Computed values

Hafnium diffusion via vacancies in gold in Fm-3m, No. 225 (on Au's site, paired with a vacancy of Au) was studied in optB86b-vdW on r²SCAN geometries (remark: the same calculation in r2SCAN missed its lab check on differences between solutes), where its intrinsic diffusion activation energy (equilibrium vacancies) equals 2.02 eV and its activation energy for diffusion with a frozen-in vacancy concentration equals 1.41 eV. the elementary step *SiOC(CF3)(CHC(CF3)(O)) → *hfac + *Si over Rh(100) (hfac: hexafluoroacetylacetonate) was studied in harmonic transition-state theory on rev-vdW-DF2 (remark: this method missed its lab check on barriers; the barrier may be too low, as DFT didn't follow the whole path), where its log10(kf/s⁻¹) at 200 °C equals 8.2, its log10(kf/s⁻¹) at 300 °C equals 9.1, its log10(kf/s⁻¹) at 400 °C equals 9.7 and its 300 °C reverse rate constant per site at unit coverages, log10(k/s⁻¹) equals 5.4. Within rev-vdW-DF2, a bilayer of GaSe-type In2SSe (S-In-In-Se from the bottom) in AbbA BaaB stacking (sites lettered from the bottom, anions in capitals) (remark: not checked against measurements) is found to have a potential step (top vacuum minus bottom vacuum) of 385.6 mV, an interlayer C-mode frequency (rigid-layer approximation) of 12.6 cm-1 and an interlayer breathing mode of rigid layers of 25.5 cm-1. Mn_Si at the 90° Shockley partial in silicon in Fd-3m, No. 227 (Burgers vector 1/6⟨112⟩, line along ⟨110⟩, glide plane (111), core structure: glide set, with the single-period reconstruction, one defect per 15.4 Å of line) was studied in r2SCAN meta-GGA, where its shortest interatomic distance from Mn in the bulk crystal (charge state 0) equals 2.41 angstrom, its q_Löwdin(Mn), bulk, defect charge 0 equals 0.85 e, its Hirshfeld magnetic moment of Mn in the bulk in charge state 0 equals 3.49 μ_B and its relaxation volume in the bulk, charge state 0 equals 2.8 Å³.